We ran SG4 on Sc4In2AsTe (space group Cmmm) and found that its density of states within about 0.2 eV of the Fermi level is 0.675 states/eV per atom.
We ran r2SCAN+D3(BJ) on Sn2VS3Se3 (space group R3) (+1.2% biaxial strain in the (0001) plane) and found that its density of states within about 0.2 eV of the Fermi level is 0.282 states/eV per atom, its energy relative to the unstrained cell is 2.919 meV/atom and its mean in-plane stress, positive in tension is 1.672 GPa.